The neutral V_{Hf} defect in CuPt6Hf (No. 123) (32-atom cell, from the pure elements) was studied in GGA-PBEsol, where its formation energy equals 5.6 eV.